Within r2SCAN+rVV10, SiMe3(NHSiMe3) adsorbed on α-cristobalite SiO2(101) with 4.9 F per nm² (coverage 0.61 per nm², intact) is found to have a minimum non-bonding separation of adsorbate H from surface F of 2.39 angstrom.

the gas-phase protolysis Rh(C2H4)2(acac) + HBr → Rh(C2H4)2Br + Hacac (Hacac: acetylacetone (enol), acac: acetylacetonate) was studied in r2SCAN-D4//ωB97X-D3(BJ) (remark: the same calculation in ωB97M-V missed its lab check on activation energies; the saddle lies below the separated products), where its enthalpic barrier at 298 K from infinitely separated reactants along the singlet reaction path equals 5.3 kJ/mol.

Within RPBE//rev-vdW-DF2, atomic H adsorbed on Al/Rh-terminated RhAl(110) precovered with 7.9 CH3 per nm² (1.01 nm² cell) (remark: the same calculation in rev-vdW-DF2 missed its lab check on clean surfaces) is found to have a ΔEf (vs. H2(g)) of -0.01 eV and a ΔΔE_ads vs. clean surface (positive = weaker binding) of 0.36 eV.

Within LAK on r2SCAN geometries, a Ga atom (bonded to 4 O; 3.39 Å from the defect) at an O vacancy (charge 0; the missing O was bonded to 2 In and 2 Ga; nearest metals Ga at 1.0 Å, Ga at 2.2 Å, In at 2.2 Å, In at 2.8 Å and Ga at 3.2 Å) in amorphous oxide of In and Ga in the atomic ratio 1:5 (remark: such values missed their lab check; a learned potential made the glass) is found to have a C_Q(⁷¹Ga) of -8.5 MHz.

A surface O atom (bonded to 2 Ga, and to Si of the adsorbate; 0.2 Å above the adsorbate-free surface's top heavy atom) beside reacted SiMe3Cl (split into C3H9Si (on O) and Cl (on Ga)) on bare (010) β-Ga2O3 (coverage 0.73 per nm²) was studied in r2SCAN+rVV10 (remark: the surface is metastable, as it has a lower form; other products may be lower), where its shortest O–Ga bond equals 1.87 angstrom, its longest O-Ga bond distance equals 2.14 angstrom and its r(O_surf–Si_ads) equals 1.70 angstrom.

Within r²SCAN, substitutional Na on the Ni site in amorphous Ni55W45 (mean over sites) (remark: a learned potential made the glass) is found to have a net atomic charge of Na from Bader analysis of 0.71 e, a VB(Na) of 6.1 Å3, a magnetic moment of Na of 0 μB and a shortest Na–X distance (X = any atom) of 2.40 angstrom.

Within r2SCAN+rVV10, the etch step (*Si)2(*SiF)SiF → the surface without it + SiF2(g) (SiF2 leaving, with its neighbour's F; biaxially strained by +2%) on (100) silicon with a 2×1 dimer reconstruction and every dimer atom singly F-terminated (1.23 nm² cell) (remark: its k-points omit Γ, so the gap may be too wide) is found to have a highest occupied level of the slab relative to the vacuum level before reaction of -6.90 eV and a position of the slab's lowest empty level prior to reaction, with the vacuum level set to zero of -5.51 eV.

Within ωB97M-V/SMD//B3LYP-D4, the aqueous cleavage of the Sn-O bond of SnF3-OSi(OH)3 (a cluster model of a silicate of Sn) by H2O2 (keeping its O-O bond) (3 further explicit waters, etchant at 1 mol/L, a path on which the metal first binds the new group) (remark: this method missed its lab check; the change with temperature is unreliable; the metal has fewer neighbors than in many solids, so may react far more easily than its film; the metal may hold too few waters; ωB97M-V's barriers on metals are below measured ones; forms with a further bridge, which can be much lower, were left out) is found to have a Gibbs free energy barrier at 80 °C (largest rise from the reactants or any preceding minimum) of 60.1 kJ/mol and a lg(k/s⁻¹) per bond from Eyring theory at 80 °C and c(etchant) = 1 mol/L of 4.0.

The 96 O atoms in In-Ga-Zn oxide (amorphous, 5:1:3 metal atomic ratio) (defect-free, quenched sample 5) was studied in r²SCAN (remark: not checked against measurements; a learned potential made the glass), where its site-averaged O 1s binding energy shift ΔEB neglecting final-state effects for the 15 atoms with a first coordination shell of 4 In, relative to the overall O average equals 0.03 eV, its mean O 1s core-level binding-energy shift for the 7 sites with 1 In, 1 Ga and 1 Zn nearest neighbors (initial state, relative to the mean of all O sites) equals -0.22 eV, its mean O 1s core-level binding-energy shift for the 6 sites with 1 In, 1 Ga and 2 Zn nearest neighbors (initial state, relative to the mean of all O sites) equals 0.11 eV and its mean initial-state ΔEB(O 1s) for the 3 sites with 1 In + 3 Zn coordination (zero at the mean of all O sites) equals 0.00 eV.

An O atom (bonded to 4 In; 1.70 Å from the defect) at interstitial H (charge +1; as a hydroxyl; nearest metals Zn at 2.2 Å, In at 2.6 Å, In at 2.7 Å, In at 2.7 Å and In at 2.9 Å) in amorphous oxide of In and Zn in the atomic ratio 1:1 was studied in LAK on r2SCAN geometries (remark: such values missed their lab check; a learned potential made the glass; the sign means little, as η is near 1), where its ¹⁷O quadrupole coupling C_Q (eQV_zz/h) equals 1.45 MHz.

Within HSE06 on r2SCAN geometries, a Zn atom (bonded to 4 O; 3.74 Å from the defect) at an O vacancy (charge 0; the missing O was bonded to 1 Ga and 3 Zn; nearest metals Zn at 1.5 Å, Zn at 1.6 Å, Zn at 1.9 Å, Ga at 1.9 Å and Zn at 3.7 Å) in amorphous oxide of Ga and Zn in the atomic ratio 1:1 (remark: such values missed their lab check; a learned potential made the glass) is found to have a C_Q(⁶⁷Zn) of 32.0 MHz.

Within HSE, interstitial H near the Ge(111)/GeO2 interface (6.2 Å into the Ge from interface 1, bonded to 2 Ge at charge +1, bonded to 1 Ge at charge -1, Fermi level at the VBM of Ge, against H2 molecules) (remark: one site in one model; not checked against measurements) is found to have a formation energy of the defect with charge q = +1 of 1.23 eV, a formation energy of the defect with charge q = 0 of 1.74 eV and a formation energy of the defect with charge q = -1 of 1.86 eV.

(CH3)2NNH2* dissociation into N(CH3)2* and NH2* on Ir(111) with 7.8 preadsorbed NH per nm² (1.03 nm² cell) was studied in rev-vdW-DF2 (remark: the layer has a lower arrangement that the search missed), where its breaking N–N bond length in the transition state equals 1.77 angstrom, its magnitude of the TS imaginary frequency with the slab atoms held fixed equals 405 cm-1, its q_Bader(ads) at the TS equals 0.02 e and its zero-point energy correction to the forward activation energy equals -0.03 eV.

An O atom (bonded to 4 Zn; 2.75 Å from the defect) at an O vacancy with one H 2.7 Å away (charge -1; as H on metal; the missing O was bonded to 4 Zn; the metals nearest to the vacant site are Zn at 1.6 Å, Zn at 1.7 Å, Zn at 1.7 Å, Zn at 2.8 Å and Zn at 3.1 Å) in amorphous oxide of In and Zn in the atomic ratio 1:5 was studied in r²SCAN (remark: not checked against measurements; a learned potential made the glass; metals trap two of the electrons, and in HSE06 such forms are almost never as stable as charge +1; without the cell's charged background, about 0.2 eV higher per unit of positive charge; with the core hole its sign may differ), where its initial-state O 1s core-level binding energy shift relative to the O average in the defect-free film equals 0.10 eV and its initial-state ΔBE(O 1s) vs. the same atom without the defect equals 0.20 eV.

Within harmonic transition-state theory on optB88-vdW//rev-vdW-DF2, H transfer to the surface (AlH(CH3)2* → Al(CH3)2* + H*) on the Al-terminated Al3Ta(110) slab with a preadsorbed Ta layer of 17.9 atoms nm⁻² (1.4 nm² cell) (remark: the same calculation in rev-vdW-DF2 missed its lab check on clean surfaces' barriers; it may split as it lands) is found to have a lg(k_fwd/s⁻¹) at 200 °C of 11.6, a lg(k_fwd/s⁻¹) at 300 °C of 12.0 and a lg(k_fwd/s⁻¹) at 400 °C of 12.2.

Within optB88-vdW//rev-vdW-DF2, the surface step Si3H8* → SiH3SiH2* + SiH3* on Si-terminated tetragonal WSi2(112) with a preadsorbed O coverage of 12.9 nm⁻² (1.24 nm² cell) (remark: the same calculation in rev-vdW-DF2 missed its lab check on clean surfaces' barriers; the surface itself rearranges; the layer rearranges into a higher form than its reference, and a lower one may exist; may include a further rebuilding of the surface; a lower path may have been missed; no saddle, and the path may rise further) is found to have a maximum energy along the proposed path relative to the separately adsorbed products of 3.32 eV and an apparent activation energy along the proposed path, relative to the reactant in the gas phase of 2.36 eV.